First-principles data

Ga1 O6 Te1 Y1 (P-31c, No. 163) was studied in r²SCAN, where its G equals 78 GPa and its modulus of elasticity in tension equals 202 GPa.

Within r2SCAN+rVV10, the (0 0 1) surface of In1 Sb1 Te3 (P2₁/m, No. 11) is found to have a WF of 5.11 eV.

Within r²SCAN, D022 NbAl₃ (I4/mmm, No. 139) is found to have a net magnetization of 0.00 μB per atom.

The (103) surface of defect chalcopyrite CdIn2Te4 (I-4) was studied in r2SCAN+rVV10, where its surface formation energy equals 0.51 J/m^2.

Within r²SCAN, Ag2 Ge1 Hg1 S4 (Pna2₁, No. 33) is found to have a density of 5.53 g/cm³, an E_compound − E_competing phases of -9 meV/atom and a cohesive energy of the solid of 3.04 eV per atom. In experiments on Ag2 Ge1 Hg1 S4 (orthorhombic), the density is 5.629 g/cm³ (X-ray density).

ordered CuInSe₀.₅S₁.₅ (C2, No. 5) was studied in r²SCAN, where its E_f equals -0.62 eV per atom.

Be1 Te4 Zn3 (I-42m, No. 121) was studied in r2SCAN with the gap of HSE06, with independent particles, where its largest principal static electronic refractive index n(0) equals 2.70 and its oscillator energy in the single-oscillator model of refractive index dispersion equals 5.3 eV.

Within Boltzmann equation in r2SCAN, with Sc's mass set to 88.9, Al5 O12 Sc3 (Ia-3d, No. 230) (temperature: 300, mass of: Sc, mass: 88.9) is found to have an average phonon linewidth-to-frequency ratio at 300 K from the r2SCAN Boltzmann transport equation with the mass of one element modified of 2.64 % and a Γ_4ph/Γ_total of heat-carrying phonons at 300 K (r2SCAN, BTE, mass of one element changed) of 8.6 %.

Al2 Bi1 Se4 (P4/nnc, No. 126) was studied in HSE06, where its computed direct band gap equals 3.06 eV and its computed band gap including spin-orbit coupling equals 2.13 eV.

Pd3Ge4 (R-3m) was studied in r2SCAN+rVV10, where its E_f equals -0.24 eV per atom.

Br4 Co1 Cu1 (I-4, No. 82) was studied in HSE06, where its computed direct band gap equals 1.88 eV.

Nb4 O9 Sr2 Ta1 (P4/mmm, No. 123) was studied in r²SCAN, where its density equals 6.98 g/cm³, its E_compound − E_competing phases equals 8 meV/atom, its cohesive energy of the solid equals 6.75 eV per atom and its DOS at EF equals 0.14 per eV per atom.

Within r²SCAN, the (0 1 0) surface of Fe1 Ge3 Mn2 (Cmmm, No. 65) is found to have a surface formation energy of 1.43 J/m^2.

N1 Ti3 Zr3 (Fd-3m, No. 227) was studied in r²SCAN, where its density equals 5.83 g/cm³, its E_compound − E_competing phases equals 106 meV/atom, its cohesive energy of the solid equals 5.66 eV per atom and its DOS at EF equals 0.77 per eV per atom.

Within r²SCAN, MgInAlTe4 (I-4) is found to have a G of 15 GPa and a modulus of elasticity in tension of 39 GPa.

Ba2 Hg1 O3 (R-3m, No. 166) (bands: hse06, direction: fastest, kelvin: 600, field: 100, length: 50, deformation: 0.5) was studied in ensemble Monte Carlo (on r2SCAN's valleys corrected by HSE06, with an input set by hand) (remark: with an input chosen by hand, still rising where the simulation ends), where its peak drift velocity vp of electrons at 600 K equals 0.39 10⁷ cm/s.

Within r²SCAN, the (111) surface of VCrB2 (Amm2) (no spin) is found to have a surface formation energy of 3.12 J/m^2.

As1 Bi3 In4 (P-43m, No. 215) was studied in PBEsol, where its net magnetization equals 0.00 μB per atom.

Mg5Rh6Ge (Immm) was studied in r²SCAN, where its E_f equals -0.58 eV per atom.

Bi1 In1 Sn1 (I4₁md, No. 109) was studied in r2SCAN+rVV10, from the Fermi surface, where its ⟨ħω_p⟩ equals 1.68 eV.

Pd4Ge (P-1) was studied in r²SCAN, where its vF (rms) equals 5.56 10⁵ m/s, its a-axis plasma frequency equals 5.07 eV, its unscreened plasma frequency along b equals 5.00 eV and its Drude plasma frequency for E ∥ c equals 5.10 eV.

Ba3Ta2O8 (R-3m) was studied in HSE06, where its computed bandgap energy equals 6.06 eV.

Within r²SCAN, monoclinic double perovskite Sr₂ScNbO₆ is found to have an ion-clamped dielectric constant (r²SCAN) of 4.51.

Within r²SCAN, Ge1 In3 Na2 (P3m1, No. 156) is found to have a bulk modulus B0 of 37 GPa.